Computed values

Calculations on the second intermediate in the aqueous cleavage of the Ge-O bond of Ge(OH)F2-OSiH3 (a cluster model of SiGe's oxide) by OH⁻ (3 further explicit waters, etchant at 1 mol/L, associative path; at this point: adduct) with B3LYP-D4/C-PCM yield an interatomic distance r(Ge-O) for the bond to the departing group of 1.787 Å.